Computed values

Calculations on Ga5AlP6 (Cm) with r2SCAN meta-GGA yield a calculated min. direct gap of 2.041 eV. Calculations on VTa2NbS8 (Pmmm) with DFT-LDA yield a net magnetization of 0.0 μB per atom. With DFT (PBE), we obtain for PtPdSi2 (Pmc2_1) ((001) in-plane biaxial strain of -2%) an elastic strain energy of 9.982 meV atom⁻¹ and an average in-plane stress (tensile positive) of -5.024 GPa. Calculations on TlVC2 (R3m) with PET-OMat-S (machine-learned potential) yield a B_0 of 114 GPa.